Simulation summary

Q: What does r²SCAN give for rhombohedral Sc₃ZrCo₃Pd₄Sn₄ in R3m, No. 160?
A: The ρ_calc is 8.30 g cm⁻³, the cohesive energy E_c is 4.72 eV/atom and the total density of states (TDOS) at E_F is 0.414 per eV per atom.

Task: estimate the r²SCAN result for tetragonal TlCuF₃ in I4/mcm, No. 140.
Answer: ρ_calc 7.50 g cm⁻³, E_compound − E_competing phases -32 meV atom⁻¹ and cohesive energy E_c 3.63 eV/atom

Q: What does r²SCAN give for SrY3HfN5 in C2/c?
A: The ρ_calc is 6.87 g cm⁻³, the E_compound − E_competing phases is 14 meV atom⁻¹ and the cohesive energy E_c is 6.25 eV/atom.

Q: What does r2SCAN+rVV10 give for monoclinic In₄As₂S₃ in Cc, No. 9?
A: The ρ_calc is 4.72 g cm⁻³, the E_compound − E_competing phases is 54 meV atom⁻¹ and the cohesive energy E_c is 3.42 eV/atom.

Q: What does r²SCAN give for tetragonal Mg₂InC in P4/mmm, No. 123?
A: The ρ_calc is 3.62 g cm⁻³, the E_compound − E_competing phases is 292 meV atom⁻¹, the cohesive energy E_c is 3.16 eV/atom and the total density of states (TDOS) at E_F is 0.27 per eV per atom.

Q: What does r²SCAN give for monoclinic Mg₃ZrO₅ in P2₁/c, No. 14?
A: The ρ_calc is 4.24 g cm⁻³, the E_compound − E_competing phases is 40 meV atom⁻¹ and the cohesive energy E_c is 5.97 eV/atom.

Q: What does r²SCAN give for tetragonal Fe₂ZnAl₃ in I4₁22, No. 98?
A: The ρ_calc is 4.58 g cm⁻³, the E_compound − E_competing phases is 79 meV atom⁻¹, the cohesive energy E_c is 3.73 eV/atom and the total density of states (TDOS) at E_F is 0.33 per eV per atom.

Q: What does r²SCAN give for monoclinic SrHfPtAu₂ in P2₁/m, No. 11?
A: The ρ_calc is 12.76 g cm⁻³, the E_compound − E_competing phases is 70 meV atom⁻¹, the cohesive energy E_c is 5.03 eV/atom and the total density of states (TDOS) at E_F is 0.37 per eV per atom.